First-principles data

- LiIn2PSe2 (116) surface (I-4m2, No. 119): r2SCAN+rVV10 surface energy per unit area 0.66 J m-2
- CaY7Cr8Te8O48 (P-1, No. 2): r2SCAN+U E_f -2.37 eV per atom
- 6H-SiC (P6_3mc, No. 186), Si-site Cr: the study of a defect (r2SCAN, along one configuration coordinate) full width at half maximum of the defect emission at 300 K 0.45 eV, Huang–Rhys parameter S of the defect center 3.9
- Sc3Bi2Te (Cmcm): r2SCAN+rVV10 Wulff-averaged surface energy 0.99 J m-2, flatness of the equilibrium crystal shape 1.002, Wulff shape elongation 1.07, Wulff shape sphericity Ψ 0.95, formation energy of a 5 nm nanoparticle -0.839 eV per atom
- In17Sn12 (I-43m, No. 217): r²SCAN magnetization M 0.00 Bohr magnetons per atom
- YHf2N3 (C2/m, No. 12): r²SCAN incompressibility 241 GPa
- PdTe7Se32 (210) surface (P1, No. 1): r2SCAN+rVV10 surface energy per unit area 0.20 J m-2
- Ti2W (P-3m1, No. 164): GGA-PBEsol ρ 9.76 g/cm^3, E_hull (compound itself excluded from the hull) 34 meV per atom, density of states at the Fermi level 1.44 per eV per atom